## AgSSeY (space group Cmm2, no. 35), neutral V_Y center (next to 4 S and 2 Se), supercell of 32 atoms
HSE06 results
calculated largest energy gap near the Fermi level: 1.292 eV
calculated E_gap (HOMO-LUMO): 0.000 eV